formula & system & method & remark & Bader charge of the reacting O atom at the transition state [e] & Bader charge of the reacting Si atom at the transition state [e] & Bader charge of the reacting Mo atom at the transition state [e] & Bader charge of the reacting F atom at the transition state [e] \\
\hline
amorphous SiO2 with 4.1 OH per nm² & reaction O-[C3H9Si]* + MoF6 → O-MoF5* + [C3H9Si]F at a full inhibitor layer of (dimethylamino)trimethylsilane (bound by SiMe3(NMe2) + H* → SiC3H9* + C2H7N; 2.8 per nm²), 1.45 nm² cell & r²SCAN+rVV10 & one patch of a glass that a learned potential made; the slab has a lower form & -1.41 & 2.95 & 3.16 & -0.73 \\